DFT results

RPBE predicts that an isolated Cu adatom at an Ru-alloyed close-packed step edge on Cu(100) (Ru in alternate edge sites) (remark: the added element's arrangement is assumed) has a step-foot site energy referenced to the terrace of -0.411 eV. RPBE gives an Ir monomer at a step with a close-packed edge row on Ir(100) a step-foot site energy referenced to the terrace of -0.299 eV. r2SCAN+rVV10 gives a single Rh adatom at a B-type step on Rh(111) with Sn in every other edge site (remark: the adatom is metastable, as it's lower once it enters or rearranges the surface; the slab's magnetism may be an artefact; the added element's arrangement is assumed) a step-foot site energy referenced to the terrace of -0.879 eV. RPBE predicts that a stepped Mo(110) surface with a single Rh adatom at a close-packed step has a step-foot site energy referenced to the terrace of -0.182 eV. r2SCAN+rVV10 predicts that a single adatom of Ru at a step of type A (square microfacet) on Co(0001) has a step-foot site energy referenced to the terrace of -0.717 eV. r2SCAN+rVV10 gives the Ru monomer at an A step (square microfacet) on Ru(0001), with Bi at every third edge site (remark: the adatom is metastable, as it's lower once it enters or rearranges the surface; functionals disagree on its spin; the slab's magnetism may be an artefact; the added element's arrangement is assumed) a step-foot site energy referenced to the terrace of -1.255 eV. r2SCAN+rVV10 predicts that a stepped Ag(100) surface with a single W adatom at a close-packed step (remark: the adatom is metastable, as it's lower once it enters or rearranges the surface) has a step-foot site energy referenced to the terrace of -0.525 eV. PBEsol predicts that a single Al adatom at a B-type step on Al(111) with Si in every other edge site (remark: the added element's arrangement is assumed) has a step-foot site energy referenced to the terrace of -0.687 eV. r2SCAN+rVV10 gives a single Mo adatom at a triangular-microfacet step edge (B step) on the (111) face of Au (remark: the adatom is metastable, as it's lower once it enters or rearranges the surface) a step-foot site energy referenced to the terrace of -0.873 eV. r2SCAN+rVV10 gives a single adatom of Au at a step of type A (square microfacet) on Ni(111) a step-foot site energy referenced to the terrace of -0.724 eV.